Computed values

ZnH2C4O4 (space group No. 15)
functional: r2SCAN
elastic constant C11: 88.3 GPa
elastic constant C12: 23.0 GPa
elastic constant C13: 23.6 GPa
elastic constant C22: 16.7 GPa
elastic constant C23: 3.0 GPa
elastic constant C33: 20.9 GPa